Simulation summary

Calculations on a Ge-site vacancy (V$_{\mathrm{Ge}}$) in BeGeN$_{2}$ (Pna2$_{1}$) with r²SCAN with HSE06 band edges (remark: further charges may be stable) yield a unpaired electrons (charge -3) of 1 and a unpaired electrons (charge -4) of 0.00.
With r²SCAN, we obtain for a (001)-oriented BiSc$_{6}$S$_{4}$ surface (Cmcm) (top layer a half-occupied layer of Sc, then S, Sc, S and Sc) a surface energy of 1.1 J/m².
Calculations on Sr2TbAlSe5 (Cmc21) with r²SCAN+rVV10 yield a nearest neighbours (Al–Se) of 2.33 Å, a nearest neighbours (Tb–Se) of 2.76 Å and a nearest neighbours (Sr–Se) of 3.09 Å.
With r²SCAN+rVV10, we obtain for the (101) surface of K2SnBr6 (P4/mnc) (ending in Br over KBr) an outer atoms move out from slab middle (Br) of -0.07 Å.